First-principles data

1. SrAg5In [I-4m2]: DFT (PBEsol) elastic tensor component C33 143.1 GPa, elastic tensor component C44 16.06 GPa, Poisson's ratio (Hill) 0.363, polycrystalline longitudinal sound velocity 3.546 km/s, transverse acoustic velocity vT in polycrystalline form 1.646 km/s, ΘD (elastic) 202.5 K
2. GaIr3Sc2 [No. 166]: DFT (PBEsol) elastic tensor component C33 322.5 GPa, elastic tensor component C44 56.46 GPa, direction-averaged ωp 4.074 eV, Drude ħω_p (ab-plane component) 3.189 eV, Drude plasma energy ħω_p along the c axis 5.428 eV, product of resistivity and electron mean free path, averaged over directions 12.52 10⁻¹⁶ Ω m²
3. Ti2ZrScP2 [No. 107]: HSE06 hybrid DFT elastic tensor component C33 296.6 GPa, elastic tensor component C44 105.7 GPa, Poisson's ratio (Hill) 0.238, polycrystalline longitudinal sound velocity 7.373 km/s, transverse acoustic velocity vT in polycrystalline form 4.322 km/s, ΘD (elastic) 562.1 K
4. Ti2SiC [No. 123]: HSE06 hybrid DFT elastic tensor component C33 349.8 GPa, elastic tensor component C44 71.19 GPa, Poisson's ratio (Hill) 0.256, polycrystalline longitudinal sound velocity 8.377 km/s, transverse acoustic velocity vT in polycrystalline form 4.795 km/s, ΘD (elastic) 673.3 K
5. Zn2Pt3Sr [No. 191]: DFT (PBEsol) elastic tensor component C33 251.3 GPa, elastic tensor component C44 61.17 GPa, direction-averaged ωp 5.362 eV, Drude ħω_p (ab-plane component) 3.878 eV, Drude plasma energy ħω_p along the c axis 7.496 eV, product of resistivity and electron mean free path, averaged over directions 13.30 10⁻¹⁶ Ω m²
6. BiRb2CsF6 [No. 146]: HSEsol elastic tensor component C33 21.02 GPa, elastic tensor component C44 9.05 GPa, Poisson's ratio (Hill) 0.338, polycrystalline longitudinal sound velocity 2.745 km/s, transverse acoustic velocity vT in polycrystalline form 1.357 km/s, ΘD (elastic) 159.5 K
7. Rh2LaSi2P [No. 139]: DFT (PBEsol) elastic tensor component C33 180.7 GPa, elastic tensor component C44 7.42 GPa, Poisson's ratio (Hill) 0.386
8. Al4N3P [No. 156]: DFT (PBEsol) elastic tensor component C33 278.6 GPa, elastic tensor component C44 63.33 GPa, Poisson's ratio (Hill) 0.288, Vickers hardness (empirical model) 11.22 GPa, polycrystalline longitudinal sound velocity 9.114 km/s, transverse acoustic velocity vT in polycrystalline form 4.969 km/s
9. HgMgO2 [No. 166]: optB88-vdW elastic tensor component C33 373.1 GPa, elastic tensor component C44 1.27 GPa, Poisson's ratio (Hill) 0.386
10. HfPt2O6 [P-31m]: DFT (PBEsol) elastic tensor component C33 215.5 GPa, elastic tensor component C44 138.2 GPa, Poisson's ratio (Hill) 0.316, polycrystalline longitudinal sound velocity 5.675 km/s, transverse acoustic velocity vT in polycrystalline form 2.944 km/s, ΘD (elastic) 437.6 K
11. TaWMoP3 [R3]: DFT (PBEsol) elastic tensor component C33 487.2 GPa, elastic tensor component C44 199.5 GPa, Poisson's ratio (Hill) 0.252, polycrystalline longitudinal sound velocity 6.339 km/s, transverse acoustic velocity vT in polycrystalline form 3.649 km/s, ΘD (elastic) 493.6 K
12. Ti2Pd2Au2InAl [P-4m2]: DFT (PBEsol) elastic tensor component C33 175.4 GPa, elastic tensor component C44 73.53 GPa, Poisson's ratio (Hill) 0.398, polycrystalline longitudinal sound velocity 4.333 km/s, transverse acoustic velocity vT in polycrystalline form 1.785 km/s, ΘD (elastic) 237.9 K